First-principles data

compound, space group, method, result
magnesium lead phosphide (MgPbP2), I-42d, PBEsol, hole mass (harmonic mean over directions) 0.158 m_e; shear modulus (Hill average) 21.97 GPa; Young's modulus (Hill average) 57.95 GPa; elastic constant C11 70.18 GPa; elastic constant C12 44.35 GPa
LiBeP, P4/nmm, PBEsol+D3(BJ), hole mass (harmonic mean over directions) 0.345 m_e